First-principles data

Within r²SCAN, a (001) film of MoPt6Ni5 (about 11 Å thick ({110} on the underlying tetragonal axes)) is found to have a density of states within about 0.2 eV of the Fermi energy of 0.839 states/eV per atom, a spin polarization P close to the Fermi level of -43.49 % and a largest on-site spin moment of 0.863 Bohr magnetons.

Within vdW-DF-cx, Sr3Cu2Sn4(110) surface (No. 12) (film thickness 8.5 Å) is found to have a density of states within about 0.2 eV of the Fermi energy of 0.663 states/eV per atom.

Co2AgCu2Al5(010) surface (No. 8) (film thickness 8.0 Å) was studied in optB88-vdW, where its density of states within about 0.2 eV of the Fermi energy equals 0.482 states/eV per atom.

TiPdNiAl (No. 216) was studied in vdW-DF-cx, where its density of states within about 0.2 eV of the Fermi energy equals 0.852 states/eV per atom and its average Fermi velocity equals 3.128 10⁵ m/s.

Within AM05, Ba2LaAg6(10-10) surface (No. 191) (film thickness 14.4 Å) is found to have a density of states within about 0.2 eV of the Fermi energy of 0.642 states/eV per atom.

La2Rh2Pd (No. 71) was studied in r²SCAN+SOC, where its density of states within about 0.2 eV of the Fermi energy equals 0.409 states/eV per atom.

Within r²SCAN, a (100) film of YMn2GeSi (about 8 Å thick) is found to have a density of states within about 0.2 eV of the Fermi energy of 0.526 states/eV per atom, a spin polarization P close to the Fermi level of 14.39 % and a largest on-site spin moment of 3.744 Bohr magnetons.

Au4Cu4Ge(001) surface (No. 139) (film thickness 3.8 Å) was studied in rev-vdW-DF2 (remark: doubtful), where its density of states within about 0.2 eV of the Fermi energy equals 0.444 states/eV per atom.

Within optPBE-vdW, La3Bi2Te(100) surface (No. 71) (film thickness 9.2 Å) is found to have a density of states within about 0.2 eV of the Fermi energy of 0.632 states/eV per atom.

The (010) surface of Ti3Ru3Ni2Al2 (Amm2) (8.3 Å film) was studied in WC, where its density of states within about 0.2 eV of the Fermi energy equals 0.714 states/eV per atom.

Li2UN2(11-20) surface (No. 164) (film thickness 5.2 Å) was studied in r²SCAN+SOC, where its density of states within about 0.2 eV of the Fermi energy equals 0.352 states/eV per atom, its largest on-site spin moment equals 1.061 Bohr magnetons and its magnitude of the largest atomic orbital magnetic moment equals 0.423 Bohr magnetons.

YScAsTe (R3m) was studied in optPBE-vdW, where its density of states within about 0.2 eV of the Fermi energy equals 0.562 states/eV per atom and its average Fermi velocity equals 3.372 10⁵ m/s.